formula, symmetry, theory, remark, cell volume per atom [Å³ per atom]
Ca6Sn2NF, Fm-3m, BEEF-vdW, -, 24
Sc2LuRb3Po6, C2/m, LC-ωPBE, -, 37
CoHf3, Cmcm, DFT-r2SCAN, -, 19
NiCuCa4, Pmn21, DFT-r2SCAN, -, 30
ScNiAl4, P21/m, DFT-PBEsol, doubtful: it relaxed to a cell whose proportions differ from the given one's by over 8%, 16
RuWNb2O8, Cmmm, PET-OMat-S (machine-learned potential), -, 12
PtSn2S6, C2/m, rev-vdW-DF2, -, 22
NbSr2O4, I4/mmm, DFT-PBEsol, -, 14
Pd8Cr, I4/mmm, DFT-r2SCAN, not the ground state, 15
ordered Ta0.5Nb0.5C, P4/mmm, DFT-r2SCAN, -, 11
BaSrCrO4, P21/m, DFT-PBEsol, -, 16
Ti2Cr, I4/mmm, DFT-PBEsol, -, 15
Pb3Sn2SeTe4, I4/mmm, DFT-PBEsol, -, 31
Sr3SeTe2, P-3m1, DFT-HSE06, -, 35
ordered Al0.5Ga0.5P0.5As0.5, I-4m2, DFT-PBEsol, -, 17
AuCuNi5Ir, Immm, DFT-PBEsol, -, 12